DFT results

We ran r²SCAN on HgSc3N (No. 221) and found that its energy of formation is -1.24 eV per atom.